Calculated properties

1. 3C-SiC (F-43m), Cu on Si's site, net spin 3 μB at charge 0 and 2 μB at charge -1: HISS (remark: the spin is unsure; such values missed their lab check) emission FWHM at 0 K for electron capture in charge state 0 0.30 eV, photoluminescence linewidth at 0 K for recombination of a valence-band hole with the defect in charge state -1 0.33 eV
2. wurtzite AlN (P63mc), Ge on Al's site next to a vacancy of N, net spin 0 μB at charge +2 and 1 μB at charge +1: HISS (remark: such values missed their lab check) emission FWHM at 0 K for electron capture in charge state +2 0.51 eV, photoluminescence linewidth at 0 K for recombination of a valence-band hole with the defect in charge state +1 0.51 eV
3. diamond cubic Si (Fd-3m), Au on Si's site next to Se on Si's site, net spin 1 μB at charge 0 and 0 μB at charge -1: DFT-HSE06 (remark: such values missed their lab check) photoluminescence linewidth at 0 K for recombination of a valence-band hole with the defect in charge state -1 0.12 eV
4. monoclinic ZrO$_{2}$ (P2$_{1}$/c), interstitial Zr (Zr$_{\mathrm{i}}$), spin state with total moment 1 μB for defect charge +3 and 0 μB for defect charge +2: DD-r²SCAN (remark: such values missed their lab check) emission FWHM at 0 K for electron capture in charge state +3 0.43 eV